Simulation summary

r2SCAN + spin-orbit coupling gives WMo₃Te₄Se₄ [P3m1] a spin-splitting energy ΔE (VB) of 470 meV and a spin splitting ΔCB of 17 meV.